Calculated properties

When calcium lanthanum copper antimonide (CaLa3CuSb4) (R3m, no. 160) is calculated with DFT (PBE), the formation enthalpy is -1.0 eV/atom.

When molybdenum chloride (MoCl3) (P-62m, no. 189) is calculated with r2SCAN+rVV10, the max. atomic moment is 1.75 μB and the J_s is 0.00 T.

We ran PBE force theorem, Monte Carlo on cesium cobalt iron oxide (CsCoFeO4) (P6_3, no. 173) (transition: Curie) and found that its T_C from force-theorem J_ij is 1906 K.

We ran DFT (PBE) on GdPt2Si (Pnma) and found that its net magnetic moment μ is 1.8 μB per atom.

When U4C2N (R-3m, no. 166) is calculated with DFT (r2SCAN), the max. atomic moment is 1.57 μB, the J_s is 0.00 T, the spin polarization ratio at the Fermi energy (absolute value) is 0.0 % and the energy of the lowest non-ferromagnetic order relative to the ferromagnetic state is -11 meV per magnetic atom.

When molybdenum rhenium carbide (Mo2ReC2) (I4/mmm, no. 139) is calculated with DFT (PBE), the bulk modulus B_0 is 334 GPa.

We ran DFT (PBEsol) on cesium sodium gold sulfide (CsNa2Au3S3) (Pmma, no. 51) and found that its formation enthalpy is -0.7 eV/atom.

When PNH3Cl3 (P2_1/m, no. 11) is calculated with r2SCAN+rVV10, the average volume per atom is 16 A^3/atom.